r2SCAN gives ScB3O6 [P6_3/m, hexagonal] a shear modulus of 24 GPa and a Young's modulus of 57 GPa.